Relaxed structures from a DFT study of P substituting for Si at the coincidence interface of B20 CoSi(001) with O-terminated α-quartz SiO2(0001)

They can include metastable forms and reference structures, such as a clean host or a free molecule. Learned potentials proposed many of the starting structures, and made any amorphous part.

A periodic cell (Co81O84PSi115), relaxed in r2SCAN with the first 53 atoms held:
281
Lattice="8.7644 0 0 -4.3822 17.5288 0 0.4487 0.4788 22.386" pbc="T T T"
Si 4.961 2.106 0.055
Si 5.24 7.024 0.192
Co 1.742 8.999 0.379
Si 0.798 11.449 0.407
Si 0.875 2.585 0.453
Si -3.545 15.672 0.505
Si 0.904 15.664 0.513
Co 1.72 0.313 0.612
Co 6.08 4.742 0.554
Co 1.71 4.808 0.555
Si 0.775 6.864 0.585
Co 6.117 9.206 0.722
Co 1.696 13.531 0.729
Co 6.09 0.322 0.773
Co -2.66 13.545 0.801
Si -0.496 4.602 1.247
Si 8.269 0.207 1.279
Si -0.508 8.976 1.32
Si 3.877 13.313 1.329
Si 3.868 0.141 1.441
Co 3.057 2.437 1.383
Si 3.843 4.599 1.356
Co -1.408 6.84 1.446
Co 3.075 6.915 1.446
Si 3.875 9.056 1.356
Co -1.292 11.284 1.366
Si -0.504 13.457 1.439
Co 7.423 2.461 1.516
Co 2.893 11.208 1.535
Co -1.381 15.606 1.588
Co 3.031 15.618 1.562
Si 5.923 9.866 20.24
Si 1.779 1.91 20.289
Si 1.935 6.838 20.293
Si 1.665 12.05 20.29
Si -2.712 14.77 20.303
Si 1.408 17.558 20.334
Si 5.902 5.007 20.362
O 5.599 11.293 20.96
O 2.257 5.487 21.055
O 2.32 0.68 21.152
O 5.605 1.396 21.216
O 0.958 2.953 21.24
O -2.026 13.551 21.185
O 5.63 6.295 21.336
O 5.339 15.816 21.296
O 1.158 16.252 21.252
O 1.503 8 21.426
O 6.083 8.739 21.401
O 1.635 10.843 21.438
O 1.351 13.187 21.415
O 6.093 3.86 21.544
Si -2.283 12.115 22.076
Co 0.839 1.567 2.688
Co 5.192 1.59 2.737
Si 1.706 3.798 2.69
Si 6.035 3.793 2.653
Co 0.838 5.943 2.709
Co 5.183 5.954 2.684
Si 1.687 8.201 2.692
Si 6.039 8.175 2.728
Co 0.755 10.287 2.696
Co 5.197 10.34 2.792
Si -2.733 12.514 2.78
Si 1.661 12.566 2.794
Co 0.806 14.725 2.842
Co 5.154 14.711 2.784
Si -2.72 16.945 2.785
Si 1.689 16.942 2.813
Si -1.332 5.95 3.524
Si 3.063 5.977 3.539
Si -1.356 10.357 3.546
Si 3.053 1.59 3.561
Si 7.446 1.59 3.569
Co -0.406 3.725 3.597
Co 3.933 3.715 3.602
Co -0.445 8.097 3.618
Co 3.938 8.12 3.635
Si 3.043 10.357 3.587
Si -1.349 14.735 3.647
Si 3.043 14.733 3.635
Co -0.46 12.483 3.675
Co 3.913 12.481 3.69
Co -0.448 16.877 3.702
Co 3.947 16.885 3.679
Co 1.744 0.28 4.94
Co 6.141 0.265 4.944
Si 5.262 2.4 4.939
Co 1.754 4.632 4.874
Co 6.128 4.625 4.858
Si 0.878 6.778 4.924
Si 5.255 6.767 4.912
Co 1.731 9.032 4.886
Co 6.099 9.024 4.898
Si 0.877 2.401 4.954
Si 0.855 11.165 4.966
Si 5.242 11.174 4.995
Co -2.658 13.411 4.95
Co 1.734 13.401 4.972
Si -3.531 15.563 5.017
Si 0.869 15.566 5.033
Si -0.5 4.593 5.726
Si 3.888 4.585 5.729
Si -0.531 8.979 5.741
Si 3.865 0.22 5.836
Si 8.255 0.211 5.831
Co 3.026 2.44 5.846
Co 7.403 2.453 5.807
Co -1.377 6.815 5.763
Co 3.014 6.829 5.79
Si 3.867 8.977 5.77
Co -1.384 11.221 5.845
Si -0.51 13.368 5.815
Si 3.866 13.357 5.83
Co 2.969 11.223 5.857
Co -1.389 15.636 5.869
Co 3.001 15.619 5.88
Co 5.21 5.904 7.047
Co 0.776 1.541 7.112
Co 5.221 1.52 7.071
Si 1.687 3.737 7.117
Co 0.834 5.9 7.061
Si 1.697 8.124 7.134
Si 6.064 8.149 7.092
Co 0.815 10.238 7.065
Co 5.163 10.287 7.116
Co 0.823 14.689 7.134
Si 6.094 3.727 7.161
Si -2.725 12.543 7.207
Co 5.155 14.713 7.156
Si -2.709 16.936 7.228
Si 1.7 16.954 7.29
Si 1.649 12.487 7.35
Co 3.945 3.771 7.944
Si 3.049 5.945 7.911
Si 7.468 5.98 7.916
Co -0.445 8.078 7.931
Si 2.994 10.284 7.939
Si -1.356 14.677 7.892
Si 7.402 1.537 7.998
Co -0.428 3.769 7.962
Co 3.907 8.06 8.038
Si -1.241 10.418 8.03
Co 3.901 12.48 8.024
Co -0.535 12.571 8.029
Si 2.951 14.664 7.956
Si 3.196 1.601 8.081
Co -0.427 16.864 8.137
Co 3.91 16.903 8.132
Co 1.734 0.406 9.232
Co 6.152 4.705 9.206
Co 6.154 9.052 9.17
Co 1.712 4.634 9.253
Si 5.343 6.818 9.287
Co -2.727 13.392 9.344
Si 0.848 6.788 9.415
Co 1.785 8.889 9.396
Co 0.699 11.089 9.437
Co 1.692 15.995 9.423
Si 0.806 2.445 9.518
Si 5.248 11.119 9.452
Co 5.432 0.848 9.588
Co 1.864 13.326 9.601
Si -2.722 15.724 9.73
Co 3.941 14.992 9.839
Co 7.227 2.635 9.886
P 4.068 4.644 9.902
Co -0.525 14.939 9.925
Si -0.484 9.105 9.981
Co 2.939 11.069 9.983
Co 3.164 2.59 10.104
Co -1.305 6.979 10.122
Si 4.03 9.015 10.148
Si -0.504 4.718 10.159
Co 3.034 6.6 10.192
Si 3.16 17.557 10.206
Si -0.777 12.635 10.364
Si -0.833 17.483 10.464
Si 4.064 12.919 10.581
Si 1.683 14.751 11.276
Si 5.664 2.076 11.393
Si 1.891 5.056 11.402
Si 1.595 9.992 11.408
O 4.06 8.047 11.572
O 3.812 17.68 11.732
O 0.213 4.934 11.889
O -1.154 12.208 11.929
O 4.229 2.645 12.021
O 7.144 6.795 11.983
O 0.176 14.988 11.995
O -1.111 17.198 12.095
O 0.132 9.964 12.207
O 4.285 12.752 12.211
O 2.557 14.714 12.664
O 6.525 1.865 12.789
O 2.546 4.486 12.771
O 2.486 9.69 12.766
Si -0.676 5.971 12.932
Si -0.554 11.19 13.037
Si 7.878 0.996 13.088
Si 3.62 8.584 13.067
Si -0.461 16.067 13.061
Si 3.65 3.444 13.328
Si 3.66 13.733 13.33
O 0.355 1.931 13.564
O 0.47 6.829 13.675
O 4.848 9.277 13.811
O 0.529 12.018 13.9
O 4.809 14.661 13.939
O 7.361 4.987 13.981
O 3.02 7.387 13.97
O -1.608 10.468 13.998
O -1.443 15.246 14.034
O 0.648 16.805 13.951
O 4.802 4.261 14.069
O 2.909 2.368 14.255
O 3.155 17.527 14.311
O 2.996 12.825 14.479
Si 1.418 2.033 14.798
Si 1.64 7.051 14.762
Si 6.035 9.665 14.82
Si 6.135 4.563 14.936
Si -2.669 14.643 14.894
Si 1.622 12.237 15.07
Si 1.791 17.079 15.053
O 1.472 0.601 15.511
O 6.577 8.305 15.521
O -2.391 13.145 15.455
O 1.849 5.712 15.622
O 6.535 3.223 15.732
O 1.23 8.282 15.721
O 1.038 3.2 15.848
O 1.972 10.825 15.753
O 2.107 15.712 15.842
O 5.82 5.782 15.946
O 5.666 0.729 16.041
O 5.519 10.672 15.973
O 1.044 13.293 16.155
O -2.985 15.562 16.17
Si 6.114 7.214 16.633
Si 1.485 9.578 16.642
Si 5.884 12.112 16.612
Si 1.427 4.545 16.66
Si -3.021 17.072 16.718
Si 6.014 2.12 16.799
Si 1.483 14.667 16.903
O 4.738 7.704 17.325
O 4.53 12.616 17.329
O 0.102 9.983 17.37
O 4.702 2.693 17.531
O 0.102 4.962 17.482
O 4.346 17.247 17.512
O 2.693 4.367 17.642
O 0.17 15.33 17.555
O -1.711 17.261 17.636
O 7.285 7.057 17.739
O 2.632 9.274 17.726
O -1.677 11.936 17.69
O 7.202 1.874 17.857
O 2.617 14.339 18.008
Si 3.825 8.454 18.424
Si -0.631 10.949 18.432
Si 3.784 3.571 18.53
Si -0.535 6.004 18.538
Si 3.784 13.362 18.549
Si -0.67 16.363 18.479
Si 8.167 0.799 18.587
O 0.705 1.548 19.131
O 0.343 17.438 19.13
O 4.732 9.517 19.235
O 0.465 11.836 19.233
O 4.744 4.628 19.326
O 0.652 6.791 19.284
O 4.905 14.187 19.342
O 3.206 7.388 19.451
O -1.433 9.999 19.468
O 3.055 12.263 19.511
O -1.502 15.437 19.498
O 3.049 2.63 19.582
O 7.297 5.197 19.591
O 2.911 17.579 19.723

A periodic cell (Co81O84PSi115), relaxed in r2SCAN with the first 53 atoms held:
281
Lattice="8.7644 0 0 -4.3822 17.5288 0 0.4487 0.4788 22.386" pbc="T T T"
Si 4.961 2.106 0.055
Si 5.24 7.024 0.192
Co 1.742 8.999 0.379
Si 0.798 11.449 0.407
Si 0.875 2.585 0.453
Si -3.545 15.672 0.505
Si 0.904 15.664 0.513
Co 1.72 0.313 0.612
Co 6.08 4.742 0.554
Co 1.71 4.808 0.555
Si 0.775 6.864 0.585
Co 6.117 9.206 0.722
Co 1.696 13.531 0.729
Co 6.09 0.322 0.773
Co -2.66 13.545 0.801
Si -0.496 4.602 1.247
Si 8.269 0.207 1.279
Si -0.508 8.976 1.32
Si 3.877 13.313 1.329
Si 3.868 0.141 1.441
Co 3.057 2.437 1.383
Si 3.843 4.599 1.356
Co -1.408 6.84 1.446
Co 3.075 6.915 1.446
Si 3.875 9.056 1.356
Co -1.292 11.284 1.366
Si -0.504 13.457 1.439
Co 7.423 2.461 1.516
Co 2.893 11.208 1.535
Co -1.381 15.606 1.588
Co 3.031 15.618 1.562
Si 5.923 9.866 20.24
Si 1.779 1.91 20.289
Si 1.935 6.838 20.293
Si 1.665 12.05 20.29
Si -2.712 14.77 20.303
Si 1.408 17.558 20.334
Si 5.902 5.007 20.362
O 5.599 11.293 20.96
O 2.257 5.487 21.055
O 2.32 0.68 21.152
O 5.605 1.396 21.216
O 0.958 2.953 21.24
O -2.026 13.551 21.185
O 5.63 6.295 21.336
O 5.339 15.816 21.296
O 1.158 16.252 21.252
O 1.503 8 21.426
O 6.083 8.739 21.401
O 1.635 10.843 21.438
O 1.351 13.187 21.415
O 6.093 3.86 21.544
Si -2.283 12.115 22.076
Co 0.836 1.567 2.685
Co 5.19 1.591 2.735
Si 1.706 3.798 2.691
Si 6.035 3.793 2.654
Co 0.837 5.942 2.711
Co 5.183 5.953 2.686
Si 1.688 8.199 2.695
Si 6.038 8.172 2.73
Co 0.754 10.285 2.697
Co 5.196 10.337 2.793
Si -2.735 12.511 2.778
Si 1.659 12.564 2.793
Co 0.803 14.724 2.84
Co 5.152 14.709 2.782
Si -2.723 16.944 2.782
Si 1.686 16.941 2.812
Si -1.331 5.949 3.526
Si 3.064 5.975 3.543
Si -1.357 10.353 3.547
Si 3.051 1.588 3.558
Si 7.442 1.59 3.568
Co -0.406 3.724 3.598
Co 3.933 3.714 3.604
Co -0.444 8.094 3.621
Co 3.938 8.116 3.64
Si 3.042 10.353 3.588
Si -1.352 14.732 3.646
Si 3.039 14.73 3.632
Co -0.461 12.48 3.675
Co 3.912 12.478 3.688
Co -0.452 16.873 3.7
Co 3.943 16.885 3.673
Co 1.736 0.275 4.934
Co 6.133 0.266 4.939
Si 5.258 2.401 4.939
Co 1.756 4.631 4.876
Co 6.129 4.625 4.86
Si 0.88 6.774 4.93
Si 5.253 6.761 4.923
Co 1.732 9.029 4.89
Co 6.098 9.019 4.902
Co -2.659 13.407 4.946
Si 0.872 2.397 4.955
Si 0.854 11.162 4.968
Si 5.24 11.17 4.996
Co 1.728 13.4 4.971
Si -3.539 15.557 5.007
Si 0.862 15.563 5.031
Si -0.498 4.59 5.732
Si 3.888 4.573 5.739
Si -0.531 8.975 5.744
Si 3.857 0.214 5.836
Si 8.248 0.214 5.819
Co 3.012 2.424 5.835
Co 7.402 2.452 5.803
Co -1.377 6.811 5.77
Co 3.017 6.822 5.802
Si 3.867 8.973 5.775
Co -1.384 11.216 5.844
Si -0.515 13.366 5.817
Si 3.857 13.353 5.825
Co 2.966 11.222 5.858
Co -1.397 15.634 5.871
Co 2.992 15.615 5.87
Co 0.793 1.526 7.12
Co 5.203 1.524 7.063
Si 1.701 3.731 7.124
Co 0.84 5.895 7.068
Co 5.21 5.894 7.064
Si 1.7 8.121 7.139
Si 6.062 8.139 7.101
Co 0.814 10.236 7.068
Co 5.164 10.287 7.12
Co 0.818 14.689 7.133
Co 5.139 14.695 7.134
Si 6.096 3.722 7.17
Si -2.723 12.542 7.204
Si -2.729 16.914 7.211
Si 1.682 16.956 7.28
Si 1.648 12.49 7.359
Co 3.949 3.724 7.92
Si 3.059 5.937 7.93
Si -1.291 5.976 7.923
Co -0.445 8.078 7.932
Si 2.996 10.289 7.939
Si -1.364 14.694 7.896
Si 7.396 1.541 7.979
Co -0.405 3.758 7.961
Co 3.911 8.064 8.047
Si -1.244 10.417 8.031
Co 3.906 12.487 8.028
Co -0.545 12.573 8.026
Si 2.95 14.682 7.957
Si 3.144 1.567 8.071
Co -0.418 16.876 8.15
Co 3.872 16.908 8.072
Co 6.187 4.696 9.208
Co 6.15 9.047 9.175
Co 1.692 0.249 9.259
Co 1.734 4.632 9.261
Si 5.323 6.783 9.327
Co -2.716 13.395 9.344
Si 0.849 6.792 9.414
Co 1.776 8.907 9.389
Co 0.701 11.104 9.437
Co 1.731 16.004 9.434
Si 0.822 2.393 9.502
Si 5.251 11.126 9.454
Co 5.482 0.864 9.572
Co 1.884 13.364 9.598
Co 4.105 15.032 9.793
Co 7.264 2.627 9.88
Si 4.051 4.658 9.918
Co -0.592 14.925 9.94
P -2.64 15.668 9.907
Si -0.486 9.109 9.978
Co 2.94 11.081 9.979
Co 3.085 2.483 10.09
Co -1.302 6.982 10.124
Si 4.028 9.032 10.144
Si -0.472 4.718 10.159
Co 3.003 6.673 10.215
Si 3.202 17.579 10.195
Si -0.756 12.622 10.364
Si -0.795 17.643 10.481
Si 4.038 12.949 10.555
Si 1.67 14.78 11.281
Si 5.696 2.127 11.376
Si 1.921 5.107 11.411
Si 1.587 10.005 11.403
O 4.049 8.07 11.574
O 3.826 17.687 11.737
O 0.232 4.948 11.885
O -1.155 12.212 11.928
O 4.268 2.734 11.995
O 7.149 6.796 11.981
O 0.173 15.008 12.008
O -1.067 17.25 12.088
O 0.128 9.967 12.207
O 4.292 12.793 12.181
O 2.563 14.742 12.654
O 6.533 1.883 12.78
O 2.55 4.515 12.787
O 2.487 9.723 12.762
Si -0.67 5.972 12.929
Si -0.555 11.195 13.037
Si 7.884 1.01 13.085
Si 3.613 8.611 13.069
Si -0.456 16.102 13.06
Si 3.661 3.472 13.326
Si 3.661 13.755 13.315
O 0.361 1.946 13.56
O 0.466 6.834 13.683
O 4.846 9.294 13.812
O 0.528 12.021 13.9
O 4.804 14.675 13.941
O 7.365 4.983 13.972
O 3.012 7.414 13.969
O -1.61 10.477 13.997
O -1.46 15.293 14.021
O 0.651 16.82 13.966
O 4.801 4.277 14.097
O 2.922 2.365 14.219
O 3.158 17.547 14.313
O 2.996 12.829 14.449
Si 1.433 2.049 14.784
Si 1.636 7.072 14.765
Si 6.032 9.682 14.823
Si 6.146 4.573 14.944
Si -2.671 14.669 14.89
Si 1.628 12.248 15.061
Si 1.799 17.096 15.06
O 1.486 0.624 15.511
O 6.574 8.326 15.529
O -2.383 13.172 15.455
O 1.86 5.743 15.637
O 6.548 3.235 15.741
O 1.22 8.307 15.713
O 1.065 3.225 15.828
O 1.984 10.843 15.757
O 2.119 15.729 15.848
O 5.841 5.798 15.949
O 5.518 10.697 15.969
O 5.675 0.742 16.052
O 1.055 13.31 16.142
O -2.99 15.583 16.167
Si 6.118 7.23 16.639
Si 1.485 9.597 16.641
Si 5.885 12.136 16.609
Si 1.431 4.564 16.658
Si -3.023 17.093 16.716
Si 6.016 2.136 16.806
Si 1.485 14.681 16.901
O 4.736 7.712 17.325
O 4.527 12.64 17.32
O 0.1 10.006 17.363
O 4.694 2.709 17.523
O 0.096 4.972 17.47
O 0.165 15.34 17.543
O 4.338 17.272 17.498
O -1.718 17.272 17.645
O 2.686 4.382 17.654
O 7.285 7.074 17.748
O 2.626 9.277 17.727
O -1.681 11.954 17.693
O 7.192 1.894 17.878
O 2.609 14.349 18.015
Si 3.821 8.458 18.424
Si -0.637 10.962 18.431
Si 3.778 3.579 18.532
Si -0.537 6.009 18.536
Si 3.779 13.37 18.549
Si -0.674 16.367 18.478
Si 8.161 0.81 18.588
O 0.703 1.55 19.133
O 0.342 17.438 19.131
O 4.729 9.519 19.238
O 0.46 11.843 19.237
O 4.741 4.63 19.33
O 0.652 6.788 19.284
O 4.901 14.189 19.346
O 3.204 7.39 19.45
O -1.437 10.004 19.46
O 3.053 12.264 19.505
O -1.502 15.435 19.494
O 3.049 2.629 19.58
O 7.295 5.197 19.586
O 2.911 17.578 19.721

A periodic cell (Co81O84PSi115), relaxed in r2SCAN with the first 53 atoms held:
281
Lattice="8.7644 0 0 -4.3822 17.5288 0 0.4487 0.4788 22.386" pbc="T T T"
Si 4.961 2.106 0.055
Si 5.24 7.024 0.192
Co 1.742 8.999 0.379
Si 0.798 11.449 0.407
Si 0.875 2.585 0.453
Si -3.545 15.672 0.505
Si 0.904 15.664 0.513
Co 1.72 0.313 0.612
Co 6.08 4.742 0.554
Co 1.71 4.808 0.555
Si 0.775 6.864 0.585
Co 6.117 9.206 0.722
Co 1.696 13.531 0.729
Co 6.09 0.322 0.773
Co -2.66 13.545 0.801
Si -0.496 4.602 1.247
Si 8.269 0.207 1.279
Si -0.508 8.976 1.32
Si 3.877 13.313 1.329
Si 3.868 0.141 1.441
Co 3.057 2.437 1.383
Si 3.843 4.599 1.356
Co -1.408 6.84 1.446
Co 3.075 6.915 1.446
Si 3.875 9.056 1.356
Co -1.292 11.284 1.366
Si -0.504 13.457 1.439
Co 7.423 2.461 1.516
Co 2.893 11.208 1.535
Co -1.381 15.606 1.588
Co 3.031 15.618 1.562
Si 5.923 9.866 20.24
Si 1.779 1.91 20.289
Si 1.935 6.838 20.293
Si 1.665 12.05 20.29
Si -2.712 14.77 20.303
Si 1.408 17.558 20.334
Si 5.902 5.007 20.362
O 5.599 11.293 20.96
O 2.257 5.487 21.055
O 2.32 0.68 21.152
O 5.605 1.396 21.216
O 0.958 2.953 21.24
O -2.026 13.551 21.185
O 5.63 6.295 21.336
O 5.339 15.816 21.296
O 1.158 16.252 21.252
O 1.503 8 21.426
O 6.083 8.739 21.401
O 1.635 10.843 21.438
O 1.351 13.187 21.415
O 6.093 3.86 21.544
Si -2.283 12.115 22.076
Co 0.837 1.566 2.687
Co 5.191 1.589 2.738
Si 1.707 3.797 2.69
Si 6.036 3.792 2.654
Co 0.839 5.942 2.71
Co 5.184 5.952 2.684
Si 1.687 8.199 2.691
Si 6.037 8.172 2.727
Co 0.754 10.285 2.694
Co 5.194 10.339 2.791
Si -2.736 12.514 2.778
Si 1.659 12.566 2.793
Co 0.803 14.725 2.842
Co 5.151 14.71 2.785
Si -2.723 16.944 2.785
Si 1.687 16.941 2.814
Si -1.33 5.948 3.524
Si 3.066 5.973 3.54
Si -1.358 10.355 3.541
Si 3.052 1.587 3.56
Si 7.443 1.588 3.571
Co -0.405 3.723 3.598
Co 3.935 3.712 3.604
Co -0.445 8.095 3.616
Co 3.938 8.116 3.636
Si 3.04 10.353 3.585
Si -1.352 14.734 3.646
Si 3.039 14.732 3.635
Co -0.462 12.482 3.672
Co 3.909 12.48 3.687
Co -0.45 16.874 3.702
Co 3.943 16.884 3.678
Co 1.739 0.273 4.94
Co 6.134 0.261 4.948
Si 5.262 2.398 4.944
Co 1.759 4.63 4.874
Co 6.134 4.624 4.859
Si 0.882 6.774 4.923
Si 5.255 6.76 4.915
Co 1.728 9.027 4.884
Co 6.097 9.021 4.895
Co -2.662 13.409 4.947
Si 0.875 2.397 4.954
Si 0.853 11.163 4.96
Si 5.236 11.172 4.989
Co 1.727 13.4 4.971
Si -3.538 15.56 5.016
Si 0.864 15.562 5.036
Si -0.495 4.591 5.727
Si 3.894 4.574 5.736
Si -0.533 8.982 5.732
Si 3.86 0.213 5.842
Si 8.246 0.206 5.83
Co 3.02 2.425 5.835
Co 7.401 2.451 5.81
Co -1.372 6.82 5.766
Co 3.019 6.821 5.798
Si 3.863 8.973 5.766
Co -1.388 11.227 5.837
Si -0.513 13.367 5.813
Si 3.858 13.352 5.826
Co 2.96 11.22 5.856
Co -1.392 15.635 5.868
Co 2.993 15.613 5.883
Co 0.775 1.533 7.107
Co 5.21 1.515 7.073
Si 1.703 3.731 7.118
Co 0.848 5.898 7.062
Co 5.216 5.897 7.056
Si 1.702 8.122 7.133
Si 6.048 8.136 7.083
Co 0.805 10.235 7.06
Co 5.159 10.284 7.108
Co 0.815 14.681 7.142
Si 6.104 3.719 7.181
Si -2.735 12.54 7.201
Co 5.148 14.705 7.153
Si -2.719 16.924 7.228
Si 1.676 16.949 7.298
Si 1.638 12.473 7.364
Co 3.958 3.735 7.92
Si 3.069 5.934 7.924
Si -1.282 5.984 7.905
Co -0.447 8.096 7.943
Si 2.985 10.271 7.932
Si -1.375 14.669 7.877
Si 7.405 1.526 8.004
Co -0.406 3.768 7.951
Co 3.906 8.066 8.037
Si -1.273 10.431 7.993
Co 3.893 12.465 8.017
Co -0.546 12.577 8.048
Si 2.951 14.65 7.953
Si 3.165 1.591 8.071
Co 3.893 16.891 8.114
Co -0.45 16.854 8.186
Co 1.696 0.371 9.235
Co 6.207 4.734 9.203
Co 6.139 9.041 9.156
Co 1.738 4.631 9.256
Si 5.321 6.79 9.322
Co -2.763 13.363 9.349
Si 0.873 6.76 9.388
Co 1.747 8.891 9.397
Si 5.216 11.112 9.449
Co 1.681 15.951 9.406
Si 0.803 2.44 9.513
Co 0.61 11.038 9.484
Co 5.481 0.829 9.593
Co 1.873 13.319 9.592
Si -2.687 15.691 9.725
Co 3.947 14.996 9.837
Co 7.221 2.666 9.866
Si 4.071 4.662 9.922
P -0.522 9.115 9.875
Co -0.502 14.765 9.888
Co 2.897 11.068 9.969
Co 3.107 2.511 10.103
Co -1.27 7.027 10.115
Si 4.001 9.026 10.135
Si -0.47 4.718 10.166
Co 3.013 6.669 10.213
Si 3.161 17.485 10.217
Si -0.861 12.568 10.402
Si -0.851 17.657 10.478
Si 4.031 12.912 10.585
Si 1.682 14.74 11.272
Si 5.696 2.108 11.383
Si 1.932 5.102 11.406
Si 1.623 10.033 11.474
O 4.063 8.056 11.56
O 3.817 17.673 11.733
O 0.236 4.956 11.876
O 4.266 2.714 12.002
O 7.168 6.815 11.968
O -1.199 12.172 11.978
O 0.172 14.999 11.968
O -1.11 17.204 12.069
O 4.263 12.746 12.214
O 0.234 10.018 12.344
O 2.545 14.711 12.665
O 6.535 1.871 12.788
O 2.551 4.508 12.786
O 2.596 9.755 12.779
Si -0.661 5.987 12.921
Si -0.458 16.075 13.036
Si 7.884 0.997 13.085
Si 3.674 8.597 13.07
Si -0.525 11.221 13.104
Si 3.663 3.466 13.327
Si 3.658 13.741 13.333
O 0.364 1.932 13.554
O 0.489 6.834 13.671
O 4.942 9.239 13.79
O 0.515 12.136 13.936
O 4.816 14.674 13.915
O 0.651 16.811 13.931
O 7.365 5.003 13.965
O 3.037 7.418 13.972
O -1.44 15.257 14.013
O 4.805 4.277 14.089
O -1.547 10.487 14.091
O 2.922 2.363 14.224
O 3.157 17.531 14.31
O 3.008 12.855 14.507
Si 1.431 2.045 14.782
Si 1.655 7.071 14.759
Si 6.15 4.577 14.937
Si 6.069 9.67 14.85
Si -2.666 14.654 14.877
Si 1.786 17.089 15.042
Si 1.628 12.274 15.096
O -2.4 13.157 15.449
O 1.482 0.622 15.512
O 1.87 5.737 15.626
O 6.607 8.322 15.572
O 6.552 3.235 15.729
O 1.231 8.296 15.716
O 1.958 10.838 15.736
O 1.059 3.225 15.822
O 2.098 15.728 15.843
O 5.66 0.746 16.023
O 5.842 5.794 15.951
O 5.488 10.681 15.97
O -2.979 15.579 16.149
O 1.071 13.302 16.215
Si 1.484 9.594 16.636
Si 5.871 12.121 16.605
Si 1.436 4.563 16.651
Si 6.119 7.219 16.656
Si -3.02 17.084 16.71
Si 6.017 2.131 16.789
Si 1.493 14.695 16.927
O 4.73 7.704 17.326
O 4.519 12.636 17.321
O 0.103 9.995 17.37
O 4.704 2.706 17.522
O 0.104 4.973 17.468
O 4.346 17.253 17.502
O 2.692 4.374 17.644
O 0.174 15.349 17.566
O -1.716 17.27 17.64
O 2.634 9.289 17.718
O -1.688 11.937 17.682
O 7.272 7.056 17.776
O 7.199 1.874 17.852
O 2.633 14.386 18.032
Si 3.819 8.461 18.421
Si -0.637 10.957 18.429
Si 3.783 3.575 18.527
Si -0.534 5.995 18.546
Si 3.781 13.376 18.55
Si -0.676 16.376 18.487
Si 8.165 0.8 18.582
O 0.701 1.547 19.134
O 0.334 17.452 19.138
O 4.73 9.519 19.236
O 0.457 11.842 19.238
O 4.742 4.631 19.327
O 0.651 6.783 19.289
O 4.912 14.182 19.344
O 3.199 7.396 19.447
O -1.436 10.003 19.464
O 3.048 12.27 19.5
O -1.504 15.443 19.501
O 3.048 2.629 19.576
O 7.303 5.177 19.595
O 2.908 17.576 19.716
